Within HSE06-D3(BJ)//r2SCAN+rVV10, the reaction [C6H6N]* + Ru(tmm)(CO)3 → [C6H6N]Ru(tmm)(CO)2* + CO (Ru(tmm)(CO)3 = tricarbonyl(trimethylenemethane)ruthenium) at a full inhibitor layer of aniline (bound by aniline → C6H6N* + H*; 1.7 per nm²) on bare amorphous HfO$_2$ substrate (1.19 nm² of surface per supercell) (remark: not checked against measurements; an unconfirmed saddle; one patch of a glass that a learned potential made) is found to have a saddle-point energy relative to the isolated reactants of 1.38 eV and an activation energy E$_a$ referenced to the adsorbed state of 2.28 eV.
The reaction O-H* + Ru(EtCp)(dmpd) → O-Ru(dmpd)* + EtCpH (Ru(EtCp)(dmpd) = (2,4-dimethylpentadienyl)(ethylcyclopentadienyl)ruthenium) on methylated amorphous SiO$_2$ with 2.8 Si-CH$_3$/nm² and 1.4 OH/nm² (model of SiOCH) (supercell area 1.45 nm², p$_{gas}$ = 10 Pa) was studied in transition-state theory on optB88-vdW//r2SCAN+rVV10 (remark: r2SCAN+rVV10 missed its lab check on sticking probabilities; one patch of a glass that a learned potential made; the slab may have a lower form), where its base-10 logarithm of the per-site net rate in s⁻¹ at 150 °C, assuming no competing reactions equals -14.3, its base-10 logarithm of the per-site net rate in s⁻¹ at 250 °C, assuming no competing reactions equals -11.0, its base-10 logarithm of the per-site net rate in s⁻¹ at 350 °C, assuming no competing reactions equals -8.6 and its base-10 logarithm of the per-site net rate in s⁻¹ at 450 °C, assuming no competing reactions equals -6.9.
Within transition-state theory on r2SCAN+rVV10, the reaction LaCp3 → C15H14La* + H* (by C-H scission, on the surface's metal atoms; LaCp3 = tris(cyclopentadienyl)lanthanum) at a full inhibitor layer of aniline (bound by aniline → C6H6N* + ½ H2; 4.5 per nm²) on TiN(100) (clean surface) (supercell area 1.78 nm², p$_{gas}$ = 10 Pa) (remark: not checked against measurements; its electronic state is in doubt; other bonds change too; with estimated vibrations) is found to have an Arrhenius activation energy E$_a$ with the adsorbed state as initial state, T = 250 °C of 2.75 eV, a log10 of the prefactor of the reaction from the adsorbed state in s⁻¹ at 250 °C of 12.7 and a log10 of the forward rate constant from the adsorbed state (s⁻¹) at 250 °C of -13.9.